DFT results

[r2SCAN + transition-state theory with r2SCAN vibrations] CuAl in C2/m, 0.2 at.% excess Al, monoclinic angle β = 125° (remark: this method missed its lab check on diffusion in compounds; leaves out a mechanism that could be faster; a lower path may exist): activation volume of the effective mass-transport diffusion coefficient of complete formula units, non-tracer, ∥ c = -0.26 atomic volumes